When the (10$\bar{1}$0) surface plane of MnNiSe$_2$ (P$\bar{3}$m1) (9.4 Å thin film) is calculated with r²SCAN, the calculated band gap is 0.0 eV.
We ran PBEsol on the (001) surface plane of Ag$_4$Zn$_2$Ga$_5$ (C2/m) (12.6 Å thin film) and found that its calculated band gap is 0.0 eV.
When IrB (Pnma) is calculated with HSE06, the calculated band gap is 0.0 eV.
We ran HSE06 on the (0001) surface plane of Cu$_2$Sn$_3$ (R$\bar{3}$c) (10.5 Å thin film) and found that its calculated band gap is 0.0 eV.
When Ti3NbAl12 (Im-3m) is calculated with LDA, the calculated band gap is 0.0 eV.
When the (100) surface of Sr2CdPAs (Cmc21) (8.7 Å film) is calculated with HISS+SOC, the calculated band gap is 1.1 eV.
When SiO2 (amorphous, fused silica) is measured, the band gap is 9.0 eV (298 K). We ran PBEsol+D3(BJ) on α-cristobalite silica and found that its calculated band gap is 5.7 eV.
When the (110) surface plane of YHf$_4$Co$_5$ (P4/mmm) (8.9 Å thin film) is calculated with HSE12s, the calculated band gap is 0.0 eV.
When the (110) surface of MgMo4Ir5 (P4/mmm) (7.8 Å film) is calculated with HISS, the calculated band gap is 0.0 eV.
When ordered Au$_2$Sn$_{0.5}$Si$_{0.5}$Sb (Imma) is calculated with HISS, the calculated band gap is 0.0 eV.
We ran PBEsol on a (001) slab of Ni$_5$SnAs$_2$ (about 11 Å thick, orientation given in the ordered crystal's axes, with bismuth in place of the outermost arsenic) and found that its calculated band gap is 0.0 eV.
We ran PBEsol on CsBrF$_6$ (cesium hexafluorobromate) (R$\bar{3}$m) and found that its calculated band gap is 4.0 eV.
When the (100) surface plane of ordered Hf$_{0.5}$Ti$_{0.5}$NbO$_4$ (Imm2) (10.1 Å thin film) is calculated with HISS, the calculated band gap is 0.0 eV.
When a (001) slab of AlSn$_4$ (thickness ~13 Å, Pb replacing the outermost Sn atoms) is calculated with SG4, the calculated band gap is 0.0 eV.
When HoNiBi (F-43m) is calculated with PBEsol, the calculated band gap is 0.0 eV.
When the (11$\bar{2}$0) surface plane of CaAuAs (P6$_3$mc) (4.4 Å thin film) is calculated with HISS, the calculated band gap is 1.2 eV.
We ran PBEsol on the (100) surface plane of Y$_5$SnSe$_4$ (I4/m) (9.2 Å thin film) and found that its calculated band gap is 0.0 eV.
When the (11$\bar{2}$0) surface plane of BaAgP (P6$_3$/mmc) (11.1 Å thin film) is calculated with HSE06, the calculated band gap is 0.8 eV.
When a (010) slab of Cd$_2$HgTe$_3$ (film thickness ~14 Å, {110}-oriented with respect to the parent cubic axes, S in place of the outermost Te) is calculated with HISS, the calculated band gap is 1.6 eV.
When the (100) surface plane of Sr$_3$Ga$_4$ (Immm) (10.7 Å thin film) is calculated with r²SCAN, the calculated band gap is 0.0 eV.
We ran r2SCAN+D3(BJ) on a nanosheet of PbZnTe$_2$ (R3m) (1-layer) and found that its calculated band gap is 1.7 eV.
We ran HSE06 on the (11-20) surface of Pt2AgB (R3m) (6.0 Å film) and found that its calculated band gap is 0.0 eV.
When the (100) surface plane of In$_3$AsS$_2$ (Immm) (7.9 Å thin film) is calculated with HSE06, the calculated band gap is 0.0 eV.
We ran HSE03 on the (001) surface of Sc3Zn4Al2 (C2/m) (14.5 Å film) and found that its calculated band gap is 0.0 eV.